DFT results

formula & symmetry & method & remark & result \\
\hline
P4/mmm TaRu(111) on top of P3̄m1 AgScSe₂(101̄0) & - & r2SCAN+rVV10 & this method failed a lab check: work of separation & ideal work of separation (W_sep) 2.55 J m-2 \\
Fm3̄m Pt(110) on a R3̄c AlF₃(101̄4) substrate, fit 2 & - & r2SCAN+rVV10 with HSE06 band edges & this method failed a lab check: a barrier's change between two metals on one substrate & n-type Schottky barrier height 4.62 eV; p-type Schottky barrier height 6.13 eV \\
F-43m InP(110) on Fd-3m ZnGa2O4(110) & - & r2SCAN+rVV10 & - & ideal work of separation (W_sep) 1.22 J m-2; minimum atom–atom distance between film and substrate 2.20 Å; interfacial dipole energy -0.567 eV \\
P4̄m2 HgCdTe₂(001) [zincblende (100)]/Imm2 SrSi₆N₈(100) heterojunction & - & r2SCAN+rVV10 with HSE06 band edges & - & valence band step from SrSi₆N₈ to HgCdTe₂ 1.30 eV; conduction band step from SrSi₆N₈ to HgCdTe₂ -2.70 eV \\
Fm3̄m Au(100) on top of Cmce Ba₅Sb₄(100) & - & r2SCAN+rVV10 & this method failed a lab check: work of separation & ideal work of separation (W_sep) 1.83 J m-2 \\
P6₃/mmc La(0001) on a P3̄m1 SrZn₂As₂(0001) substrate & - & r2SCAN+rVV10 with HSE06 band edges & this method failed a lab check: a barrier's change between two metals on one substrate & n-type Schottky barrier height 0.500 eV; p-type Schottky barrier height 0.588 eV \\
Fm3̄m Al(110) on a F4̄3m NdPdBi(110) substrate & - & r2SCAN+rVV10 with HSE06 band edges & this method failed a lab check: a barrier's change between two metals on one substrate; 4f levels left out & n-type Schottky barrier height 0.316 eV; p-type Schottky barrier height -0.103 eV \\
Pm3̄m TlCl(100)/R3̄ La₄Ti₃O₁₂(101̄4) heterojunction & - & r2SCAN+rVV10 with HSE06 band edges & - & valence band step from La₄Ti₃O₁₂ to TlCl 1.37 eV; conduction band step from La₄Ti₃O₁₂ to TlCl -0.862 eV \\
Fm3̄m SrSe(100) on top of P6₃/mmc Li₃P(0001) & - & r2SCAN+rVV10 & - & ideal work of separation (W_sep) 0.451 J m-2; minimum atom–atom distance between film and substrate 2.56 Å; interfacial dipole energy 0.171 eV \\
Fm3̄m Al(100) on top of P4/mbm Ta₃B₂(111), fit 3 & - & r2SCAN+rVV10 & - & ideal work of separation (W_sep) 3.76 J m-2; minimum atom–atom distance between film and substrate 2.18 Å; contact potential difference Φ(Al) − Φ(Ta₃B₂) 0.0443 eV \\
C2/c Ta₆S(101̄) on a Fd3̄m Si(110) substrate & - & r2SCAN+rVV10 with HSE06 band edges & this method failed a lab check: a barrier's change between two metals on one substrate & n-type Schottky barrier height 0.491 eV; p-type Schottky barrier height 0.625 eV \\
P6/mmm LaCu₂(101̄1) on top of Fm3̄m KF(100) & - & r2SCAN+rVV10 & this method failed a lab check: work of separation & ideal work of separation (W_sep) 0.366 J m-2 \\
Fm3̄m TaN(100) on top of Fm3̄m NbC(100) & - & r2SCAN+rVV10 & - & ideal work of separation (W_sep) 3.68 J m-2; minimum atom–atom distance between film and substrate 2.20 Å; contact potential difference Φ(TaN) − Φ(NbC) -0.581 eV \\
BaCa₂O₃ & #164 & r2SCAN meta-GGA & - & density 4.58 g cm⁻³; energy above the convex hull of competing phases 89 meV per atom; atomization energy per atom 5.43 eV/atom \\
Pbam Bi₂Al₄O₉(010)/Cmc2₁ Bi₂SiO₅(100) heterojunction & - & r2SCAN+rVV10 with HSE06 band edges & - & valence band step from Bi₂SiO₅ to Bi₂Al₄O₉ -0.967 eV; conduction band step from Bi₂SiO₅ to Bi₂Al₄O₉ -0.845 eV \\
Im3̄m Li(110) on top of Cmcm Hf₃AlN(021) & - & r2SCAN+rVV10 & - & ideal work of separation (W_sep) 1.98 J m-2; minimum atom–atom distance between film and substrate 2.11 Å; contact potential difference Φ(Li) − Φ(Hf₃AlN) -1.32 eV \\